hexagonal AlV [P6̄m2], under biaxial strain of +1.5% in the (0001) plane by DFT-PBEsol -> out-of-plane strain ε⊥ for the (0001) orientation -0.634 %
hexagonal NbVSe₄ [P6̄m2], under biaxial strain of +0.8% in the (0001) plane by PBE+D3(BJ) -> out-of-plane strain ε⊥ for the (0001) orientation -0.321 %
rhombohedral NiCo₃Si₄ [R3], under biaxial strain of +1.5% in the (0001) plane by DFT-PBE -> out-of-plane strain ε⊥ for the (0001) orientation -1.075 %
trigonal Co₄NbTa [P3̄m1], under biaxial strain of +1% in the (0001) plane by DFT-PBE -> out-of-plane strain ε⊥ for the (0001) orientation -0.737 %
hexagonal Sn₂Au₃Co₃ [P6̄m2], under biaxial strain of +1.5% in the (0001) plane by DFT-PBEsol -> out-of-plane strain ε⊥ for the (0001) orientation -1.628 %
Ru6Ge2Si [P-6], -0.5% biaxial strain in the (0001) plane by DFT-PBEsol -> out-of-plane strain ε⊥ for the (0001) orientation 0.477 %
trigonal zinc(II) sulfide [P3m1], under biaxial strain of -3% in the (0001) plane by DFT-PBEsol -> out-of-plane strain ε⊥ for the (0001) orientation 2.019 %
InGaAlP3 [P3m1], -2% biaxial strain in the (0001) plane by DFT-PBEsol -> out-of-plane strain ε⊥ for the (0001) orientation 1.108 %
Ga3AlN3Sb [P3m1], +1% biaxial strain in the (0001) plane by rev-vdW-DF2 -> out-of-plane strain ε⊥ for the (0001) orientation -0.284 %
trigonal ReMo₂NbS₈ [P3m1], under biaxial strain of -1.5% in the (0001) plane by rev-vdW-DF2 -> out-of-plane strain ε⊥ for the (0001) orientation 0.500 %
Hf3VS8 [P-3m1], +2% biaxial strain in the (0001) plane by rVV10 -> out-of-plane strain ε⊥ for the (0001) orientation -1.298 %
hexagonal ScTlS₂ [P6₃/mmc], under biaxial strain of +1% in the (0001) plane by DFT-PBEsol -> out-of-plane strain ε⊥ for the (0001) orientation -0.623 %
rhombohedral Ga₃InO₆ [R3], under biaxial strain of +1.2% in the (0001) plane by DFT-PBEsol -> out-of-plane strain ε⊥ for the (0001) orientation -0.969 %
Al8P4Sb3As [R3m], -4.5% biaxial strain in the (0001) plane by DFT-PBEsol -> out-of-plane strain ε⊥ for the (0001) orientation 2.736 %
rhombohedral AlIn₃O₆ [R3], under biaxial strain of -0.8% in the (0001) plane by DFT (LDA) -> out-of-plane strain ε⊥ for the (0001) orientation 0.788 %
trigonal ZnMg₂O₃ [P3m1], under biaxial strain of +1.6% in the (0001) plane by DFT (LDA) -> out-of-plane strain ε⊥ for the (0001) orientation -2.502 %